Calculated properties

Calculations on Mg₂HfN₂ (P3̄m1) (compare: mixture) with RPBE yield a V_RPBE of 13.96 Å3/atom and a RPBE enthalpy of formation ΔHf at 0 K of -0.909 eV per atom.